{"formula": "gaseous WOCl4(SMe2)", "case": "name: tetrachloro(dimethyl sulfide)oxotungsten", "xc": "r2SCAN-D4//ωB97X-D3(BJ)", "remark": "not checked against measurements", "VIE [eV]": 9.34, "vertical electron affinity (VEA) [eV]": 2.80, "EA_ad [eV]": 3.07, "vertical detachment energy (VDE) of the anion [eV]": 3.22}